- 2H-aluminum nitride, V_N–Y_Al center, charge 0, spin 1/2, about Cs symmetry, nucleus: Al with 3 N at 1.86 to 1.93 Å, 2.98 Å from the atom with the most spin, mean of 2 alike: r²SCAN on HSE06 geometries (remark: the sign means little, as η is near 1) quadrupole coupling eQVzz/h of ²⁷Al -5.43 MHz